Computed values

Hole transport in cubic Mg2Ge was studied in HSE06 + spin-orbit coupling, where its 900 K Seebeck coefficient when doped to 1e+18 carriers per cubic centimeter equals -10 μV/K, its 900 K Seebeck coefficient when doped to 1e+19 carriers per cubic centimeter equals 245 μV/K, its 900 K Seebeck coefficient when doped to 1e+20 carriers per cubic centimeter equals 279 μV/K and its 900 K Seebeck coefficient when doped to 1e+21 carriers per cubic centimeter equals 118 μV/K.
Mobile electrons in orthorhombic CuInTiS4 (Imma) was studied in HSE06 + spin-orbit coupling, where its 900 K Seebeck coefficient when doped to 1e+18 carriers per cubic centimeter equals -98 μV/K, its 900 K Seebeck coefficient when doped to 1e+19 carriers per cubic centimeter equals -335 μV/K, its 900 K Seebeck coefficient when doped to 1e+20 carriers per cubic centimeter equals -221 μV/K and its 900 K Seebeck coefficient when doped to 1e+21 carriers per cubic centimeter equals -86 μV/K.